First-principles data

ordered Mg0.5Cd0.5SnP2 [I-4, No. 82] was studied in DD-r2SCANH with spin-orbit coupling, where its theoretical VBM–CBM gap equals 1.87 eV. Within DD-r2SCANH with spin-orbit coupling, Hg3O6V2 [P-1, No. 2] is found to have a smallest vertical gap relative to the band gap Eg, both from DD-r2SCANH of 0.45 eV. K6O [P-3m1, No. 164] was studied in r2SCAN, for the best-conducting or the mean polarisation, where its lowest plasmon energy for the electric field along the most conductive direction or averaged over directions equals 2.83 eV. Within r2SCAN, Ga4Sb3Sn [I-42m, No. 121] is found to have a shear modulus μ of 22 GPa and a Young's modulus of 57 GPa. Ca2OBr2 [Ibam] was studied in r2SCAN, where its compression modulus equals 40 GPa. In experiments on HNa (Fm-3m), the cohesive energy is 91.7 kcal/mol (atomization energy per formula unit). Within r2SCAN, HNa [P63/mmc, No. 194] is found to have an atomization energy per atom of 1.94 eV per atom. ordered K0.5Li0.5BaAgTe3 [Pmmn, No. 59] was studied in r2SCAN+rVV10, where its magnetic moment per atom equals 0.00 Bohr magnetons per atom. InMo2Se4 [R-3m, No. 166] was studied in r2SCAN, where its maximum phonon frequency ω_max at the Gamma point (no NAC) equals 330 cm^-1.